Compound & Space group & System & Functional & Remark & Result \\
\hline
Ti5Nb & Amm2, no. 38 & [001] axis strained uniaxially by -1% & SevenNet-0 (machine-learned potential) & doubtful & mean atomic volume 17.3 A^3/atom \\
ordered In0.125Ga0.375Al0.5N & R3m, no. 160 & - & GGA-PBEsol & - & electron effective mass m* 0.25 m₀ \\
Tl2Sc2As2O & I4/mmm, no. 139 & lattice parameters set to K2Sc2As2O values & r2SCAN+rVV10 & - & D(E) averaged from about 0.2 eV below to about 0.2 eV above E_F 0.125 states/eV per atom \\
Zr3W2 & I4/mmm & +1.6% uniaxial strain along [001], other dimensions held & HSE & - & D(E) averaged from about 0.2 eV below to about 0.2 eV above E_F 0.843 states/eV per atom; strain energy per atom 1.601 meV atom⁻¹; σ (uniaxial, tension positive) 1.901 GPa \\
TiCoNiAl & P4222, no. 93 & - & HISS & doubtful: it includes the strain energy of another functional's geometry & total energy with respect to the F-43m-ordered phase 457.4 meV atom⁻¹ \\
NbInF3 & Pm-3m & - & GGA-PBEsol & doubtful: the cell is unstable against strain in DFT & C11 147.7 GPa; C12 70.32 GPa; C44 -29.10 GPa \\
GdCu2Al3 & P6/mmm, no. 191 & - & PET-OMat-S (machine-learned potential) & - & mean atomic volume 16.9 A^3/atom \\
Nb3Ir3Ge2Si & P-62m & - & PET-OMat-S (machine-learned potential) & - & lowest optical-branch frequency at the BZ center (negative for an imaginary mode) 51.69 cm-1 \\
C2H4O2SSe & Pc, no. 7 & at 3 GPa & HSE06+D3(BJ) & - & electron effective mass m* 0.86 m₀ \\
Ti5MoRu4 & P4/mmm & - & HSE & - & D(E) averaged from about 0.2 eV below to about 0.2 eV above E_F 0.359 states/eV per atom \\
PtNi7 & P-6m2, no. 187 & - & PET-OMat-S (machine-learned potential) & - & C44 51.67 GPa; Hill-averaged Poisson ratio 0.339; longitudinal acoustic velocity (polycrystalline average) 5.264 km s⁻¹; S-wave velocity of the polycrystalline material 2.600 km s⁻¹; θ_D^el 384.7 K \\
SbPbF7 & P-1 & at 1 GPa & HSE & - & calculated direct gap E_g,dir 5.521 eV; directionally averaged hole effective mass (harmonic mean) 2.831 m₀ \\